Simulation summary

[HISS+SOC] kesterite Ag2ZnGeSe4: calculated band gap = 1.6 eV
[DFT-PBEsol] MgCd3S4 (space group P3m1), +3% uniaxial strain along [0001], other dimensions held (remark: doubtful): mean electronic relative permittivity = 5.649, long-wavelength refractive index (mean over directions) = 2.377
[DFT-PBEsol] SnSi2Ge3 (space group Cm): elastic Debye temperature = 365.8 K
[hybrid DFT (HSE06)] Mg3STe2 (space group Imm2): calculated smallest direct gap = 2.941 eV, hole mass (harmonic mean over directions) = 0.661 m_e
[DFT (r2SCAN)] MgCN2 (space group R-3m), +2.25% shear strain between [11-20] and [1-100] (remark: without LO-TO splitting): highest zone-center phonon = 2143 cm-1
[DFT (r2SCAN)] Li2TaNbO6 (space group No. 38): longest distance from Ta to its first shell of neighbours = 1.975 Å
[DFT-PBEsol] CaHfCu4Al2 (space group P-6m2): resistivity at 300 K = 22 μΩ cm
[PET-OMAD-S (machine-learned potential)] TaWSi2As2 (space group No. 99): elastic constant C44 = 99.50 GPa, Poisson's ratio (Hill average) = 0.277, longitudinal speed of sound in a polycrystal = 5.274 km/s, transverse speed of sound in a polycrystal = 2.930 km/s, elastic Debye temperature = 390.0 K